DFT results

Crystal	Space group	Method	net magnetic moment μ [μB per atom]
Be2Pd3Li3	#99	r2SCAN	0.00